Crystal & Symmetry & Method & Volume [Å3/atom] \\
\hline
tetragonal Au1 Ba1 Pt1 Zn2 & I4mm & MACE-MPA-0 (machine-learned potential) & 23 \\
orthorhombic Al1 Ba2 Ge4 Ni3 & C222 & r2SCAN & 21 \\